Calculated properties

| formula | symmetry | system | theory | result |
|---|---|---|---|---|
| ordered Ga0.6Al0.4As0.2Sb0.8 | R3m | [0001] axis strained uniaxially by -0.8% | r²SCAN | electronic density of states near the Fermi level (within about 0.2 eV) 0.030 states/eV per atom; ΔE vs. the undeformed cell 0.592 meV atom⁻¹; σ (uniaxial, tension positive) -0.848 GPa |
| Zr3Sn | Pm-3m | - | PBEsol+SOC | electronic density of states near the Fermi level (within about 0.2 eV) 1.270 states/eV per atom; mean carrier speed at the Fermi energy 3.035 10⁵ m/s |
| GaPt5P | P4/mmm | [110] axis strained uniaxially by -4.5% | r²SCAN | electronic density of states near the Fermi level (within about 0.2 eV) 0.198 states/eV per atom; ΔE vs. the undeformed cell 37.22 meV atom⁻¹; σ (uniaxial, tension positive) -18.71 GPa |
| AuPdSrSi2 | I-4m2 | [110] axis strained uniaxially by -1.2% | LDA (VWN) | electronic density of states near the Fermi level (within about 0.2 eV) 0.458 states/eV per atom |